Computed values

| crystal | symmetry | system | method | remark | ΔE_sub [eV] |
|---|---|---|---|---|---|
| OsHCl6 | C2/m, no. 12 | Mn substitutional on Os, 1 in every 4 substituted | r2SCAN+rVV10 | - | -1.56 |
| GdNbO4 | C2/c, no. 15 | Mg substitutional on Nb, 1 in every 4 substituted | HSE06 | - | 9.13 |
| Y2ScIn3Se6 | C2/m, no. 12 | Ca substitutional on Y, 1 in every 6 substituted | BEEF-vdW | doubtful: it includes the strain energy of another functional's geometry | 0.79 |
| ZnInAlTe4 | I-4 | Hg substituting for In, 1 in 5 | LDA | doubtful: it includes the strain energy of another functional's geometry | 1.01 |
| Fr2CrSe2 | Ibam | Cu substituting for Cr, 1 in 6 | r2SCAN | - | 0.31 |
| Zr2PtSi2 | P4/mbm, no. 127 | Au substitutional on Pt, 1 in every 6 substituted | BEEF-vdW | - | 1.50 |
| In8N3As5 | I-4m2, no. 119 | Te substitutional on As (site 2 of 2), 1 in every 10 substituted | r2SCAN+SOC | doubtful: it includes the strain energy of another functional's geometry | -0.04 |
| orthorhombic SrCuO2 | - | Ca substitutional on Sr, 1 in every 8 substituted | r2SCAN+SOC | doubtful: it includes the strain energy of another functional's geometry | -0.06 |
| stannite Cu2ZnGeTe4 | - | Nb substitutional on Cu, 1 in every 8 substituted | HSE06 | doubtful: it includes the strain energy of another functional's geometry | 1.85 |
| InGa4AlP6 | C2, no. 5 | Mg substitutional on In, 1 in every 4 substituted | HSE06 | - | 0.71 |
| Sc4RhPd2Ga | R-3m, no. 166 | Al substitutional on Ga, 1 in every 4 substituted | SevenNet-l3i5 (machine-learned potential) | - | 0.29 |
| MgHfZn11 | P-1, no. 2 | Cd substitutional on Zn (site 5 of 7), 1 in every 22 substituted | r2SCAN | - | 0.42 |
| ScGeO | P4/nmm, no. 129 | Cl substitutional on O, 1 in every 8 substituted | HSE06 | - | 4.69 |
| CoNi7 | P-6m2, no. 187 | Fe substitutional on Ni (site 1 of 3), 1 in every 21 substituted | PBEsol | - | -0.39 |
| Ba5Bi3 | P6_3/mcm, no. 193 | K substitutional on Ba (14-fold site), 1 in every 20 substituted | PET-OMAD-S (machine-learned potential) | - | 0.14 |
| Ba3Hf2InO9 | P-3m1 | Sr substituting for Ba (site 1 of 2), 1 in 6 | r2SCAN | - | 0.25 |